First-principles data

formula, symmetry, system, functional, remark, result
Ga2Al3P2Sb3, R3m, at 1.5 GPa, PET-OMAD-S+D3(BJ) (machine-learned potential), -, softest optical mode frequency at q = 0 (negative if unstable) 32.44 cm⁻¹
YCu4Al2, I4/mmm, -, DFT (PBEsol), -, electron-phonon resistivity at 300 K 14.8 μΩ cm
scheelite VGdO4, -, -, HSE06 hybrid DFT, -, net magnetic moment μ 1.17 μB per atom
orthorhombic RuWNbTi, Pmmm, -, DFT (PBEsol), -, DOS within ~0.2 eV of EF 0.579 states/eV per atom; avg. Fermi velocity vF 4.814 10⁵ m/s; GH 101.1 GPa; VRH-averaged elastic modulus E 265.6 GPa; isotropically averaged Drude plasma energy 5.840 eV; mean ρ0 × λ over crystal directions 9.593 10⁻¹⁶ Ω m²
orthorhombic Hg2BeTe3, Cmc21, -, PET-OMat-S+D3(BJ) (machine-learned potential), -, average volume per atom 29.8 Å3/atom
Na4CuI5, Immm, -, PET-OMat-S (machine-learned potential), -, average volume per atom 32.1 Å3/atom
tetragonal Zn3BeS4, P-4m2, -, DFT (PBEsol), -, E_f -0.88 eV/atom
tetragonal GaNb2SnSb2, P-4m2, -, r2SCAN meta-GGA, -, D_calc 8.376 g/cm³; average nearest-neighbor distance 2.830 Å; unit-cell parameter a 3.808 Å; c lattice constant 8.445 Å; average nearest-neighbor distance at the 8-coordinate Sn site 2.793 Å
trigonal InAg2LaO4, P-3m1, -, r2SCAN meta-GGA, -, average volume per atom 17.2 Å3/atom
hexagonal Ga2Ni3Ba, P6/mmm, -, DFT (PBEsol), without LO-TO splitting, top zone-centre optical mode 262 cm⁻¹
rhombohedral Zn3Mg2STe4, R3m, (11-20) in-plane biaxial strain of +1.5%, DFT (PBEsol), -, softest optical mode frequency at q = 0 (negative if unstable) 28.90 cm⁻¹
cubic BeO2, Pa-3, (001) in-plane biaxial strain of +2%, HSE06 hybrid DFT, -, computed bandgap 6.41 eV
trigonal La3Sb2Te, P-3m1, -, HSE12, -, computed bandgap 0.00 eV
NaBiW2O8, I-4, -, r2SCAN meta-GGA, -, average volume per atom 13.2 Å3/atom
tetragonal AuY2LiO2Te2, P-4m2, "uniaxial ε_[100] = +2.4%, ε⊥ = 0", DFT (PBEsol), -, "E_strain 4.760 meV/atom; uniaxial stress (+ tensile, − compressive) 3.241 GPa"
rhombohedral Sb3S2, R-3m, -, HSE06 hybrid DFT, -, E_f -0.01 eV/atom
monoclinic ZrK2ClI3Br2, Cm, -, HSE06 hybrid DFT, -, E_f -1.67 eV/atom
half-Heusler NiTiGe, F-43m, -, GW (G₀W₀@PBE), -, computed minimum direct energy gap 2.028 eV
LuTaO4, P2/c, +0.8% uniaxial strain along [010], DFT (PBEsol), -, "E_strain 0.264 meV/atom; uniaxial stress (+ tensile, − compressive) 0.876 GPa"
cubic AuNb3, Pm-3n, "(110) biaxial strain, ε∥ = +1%, ε⊥ = 0", r2SCAN+SOC, -, DOS within ~0.2 eV of EF 1.422 states/eV per atom; E_strain 4.765 meV/atom; mean in-plane stress σ∥ (positive = tensile) 4.087 GPa
rhombohedral Si5Ge3Sn2, R3m, at a pressure of 2 GPa, r2SCAN meta-GGA, -, DOS within ~0.2 eV of EF 0.052 states/eV per atom
cubic ZnMg3Se4, P-43m, -, r2SCAN meta-GGA, -, D_calc 3.727 g/cm³; average nearest-neighbor distance 2.511 Å; unit-cell parameter a 5.871 Å; mean Zn–neighbor distance (4 nearest neighbors) 2.480 Å; mean Mg–neighbor distance (4 nearest neighbors) 2.564 Å
Mg2Mn2SeTe3, P-4m2, -, r2SCAN meta-GGA, not the ground state, net magnetic moment μ 1.25 μB per atom
cubic Al2CuPd, Fm-3m, -, rSCAN, -, DOS within ~0.2 eV of EF 0.195 states/eV per atom; avg. Fermi velocity vF 12.52 10⁵ m/s
monoclinic VF2Cl2, P2/c, at a pressure of 6 GPa, HSE06+D3(BJ), -, computed bandgap 1.81 eV
tetragonal CuRu4Nb3, I4/mmm, -, optB88-vdW, -, average volume per atom 15.3 Å3/atom
tetragonal PdRuSc2, P4/mmm, constrained to the Sc2RuNi lattice, r2SCAN meta-GGA, -, average nearest-neighbor distance 2.729 Å; average nearest-neighbor distance at the 8-coordinate Pd site 2.785 Å
trigonal Hg5CdTe6, P31m, -, HLE17, -, computed bandgap 0.00 eV
rhombohedral PtV4, R-3m, -, AM05, -, DOS within ~0.2 eV of EF 1.002 states/eV per atom
orthorhombic GeH3Cl, Cmc21, at a pressure of 4 GPa, HSE06+BSE, -, binding energy of the first direct exciton 0.645 eV; photon energy of the first optically allowed exciton resonance 5.401 eV; refractive index at λ = 589 nm from the Bethe–Salpeter equation 2.005
tetragonal CaCs2H2F2, I4/mmm, at a pressure of 1 GPa, DFT (PBEsol), without LO-TO splitting, top zone-centre optical mode 964 cm⁻¹
Cd4HgTe5, R3m, -, MACE-MPA-0 (machine-learned potential), -, softest optical mode frequency at q = 0 (negative if unstable) 18.62 cm⁻¹